First-principles data

Calculations on the (001) surface plane of Nb$_2$Ru (I4/mmm) (19.1-Å-thick slab) with DFT (r2SCAN) yield a calculated band gap of 0.00 eV.

Calculations on Cs$_2$K$_2$TeSe (Imma) with WC yield a calculated band gap of 1.95 eV.

With DFT (r2SCAN), we obtain for Fe$_5$Co$_3$Ni$_2$ (C2/m) a calculated band gap of 0.00 eV.

Calculations on the (010) surface plane of InGa$_2$PSb$_2$ (Cm) (6.4-Å-thick slab) with DFT (r2SCAN) yield a calculated band gap of 0.41 eV.